At the rev-vdW-DF2 level, adsorbed Ru(acac)2(CO)₂ → adsorbed Ru(acac)(CO)₂ + adsorbed acac on Ru(0001) pre-covered by H at 5.0 nm⁻² (1.59 nm² cell, acac: acetylacetonate) (remark: the search may have missed a lower arrangement of the layer; DFT didn't follow the whole path) shows a stretched Ru-O bond length in the TS geometry (bond breaking) of 2.09 Å, a TS imaginary mode frequency with a frozen slab (absolute value) of 125 1/cm, a Bader charge on the adsorbate in the transition state (net) of -0.97 e and a ZPE correction to the forward barrier of -0.04 eV.